formula	system	theory	remark	in-plane optical dielectric constant (perpendicular to c)	high-frequency relative permittivity ε∞ along c
wurtzite GaN co-doped with Be (4.17% of cation sites) and Hf (4.17% of cation sites)	fully relaxed, single Ga44Be2Hf2N48 SQS	DFT-r2SCAN	the same calculation in r2SCAN+rVV10 missed its lab check	5.43	5.60
wurtzite GaN co-doped with Ca (8.33% of cation sites) and Si (8.33% of cation sites)	(0001) epitaxial film, 0% biaxial strain, alloy modeled by one Ga40Ca4Si4N48 SQS	DFT (LDA)	the same calculation in r2SCAN+rVV10 missed its lab check	5.68	5.86
wurtzite Zn0.67Mg0.33O with In on 4.17% of the cation sites and compensating vacancies on 2.08% of the cation sites	stress-free, one quasi-random Zn29Mg16In2O48 cell	DFT (LDA)	the same calculation in r2SCAN+rVV10 missed its lab check	4.04	4.13
wurtzite Al0.67Sc0.33N with As on 8.33% of the anion sites	stress-free, one quasi-random Al32Sc16N44As4 cell	DFT-PBEsol	the same calculation in r2SCAN+rVV10 missed its lab check	6.15	6.75
wurtzite GaN co-doped with Li (16.7% of cation sites) and Ta (16.7% of cation sites)	fully relaxed, single Ga32Li8Ta8N48 SQS	DFT (LDA)	the same calculation in r2SCAN+rVV10 missed its lab check; the gap is narrow, which makes responses unsure	7.04	7.57
wurtzite ZnO alloyed with Cd at 8.33% of the cation sites	(0001) epitaxial film, -3% biaxial strain, alloy modeled by one Zn44Cd4O48 SQS	DFT (LDA)	the same calculation in r2SCAN+rVV10 missed its lab check; the gap is narrow, which makes responses unsure	5.47	5.63
wurtzite GaN with Ca on 8.33% of the cation sites and Ti on 8.33% of the cation sites	(0001) film at 0% biaxial strain, one quasi-random Ga40Ca4Ti4N48 cell	DFT-r2SCAN	the same calculation in r2SCAN+rVV10 missed its lab check	5.76	5.99
wurtzite GaN co-doped with Be (16.7% of cation sites) and Ge (16.7% of cation sites)	fully relaxed, single Ga32Be8Ge8N48 SQS	DFT-HSE06	the same calculation in r2SCAN+rVV10 missed its lab check	5.03	5.19
wurtzite GaN co-doped with Mg (16.7% of cation sites) and Hf (16.7% of cation sites)	(0001) epitaxial film, 0% biaxial strain, alloy modeled by one Ga32Mg8Hf8N48 SQS	r2SCAN+rVV10	this method missed its lab check	5.57	5.76
wurtzite GaN with Sr on 8.33% of the cation sites and Zr on 8.33% of the cation sites	stress-free, one quasi-random Ga40Sr4Zr4N48 cell	DFT-r2SCAN	the same calculation in r2SCAN+rVV10 missed its lab check	5.84	6.02